First-principles data

| Formula | Space group | Case | Method | Net moment [μB/atom] |
|---|---|---|---|---|
| monoclinic WVO4 | P2/m | - | RPBE | 0.00 |
| PbFe2TiO6 | R3 | +1% biaxial strain in the (0001) plane | PBE0 | 0.00 |
| TiBiFe2O6 | R3 | at 3 GPa | GGA-PBE | 0.01 |
| trigonal Mn2PBr | P3m1 | constrained to the Mn2PI lattice | HSE03 | 0.00 |
| monoclinic VPtTe4 | P2/m | -3% equibiaxial strain in (001) | LDA | 0.26 |
| Sr4MgCr3O10 | I-4m2 | - | GGA-PBEsol | 0.44 |
| HfVS4 | - | sheet | HSE06 | 0.17 |
| cubic GdLaPd4 | F-43m | +2% equibiaxial strain in (001) | r²SCAN | 1.19 |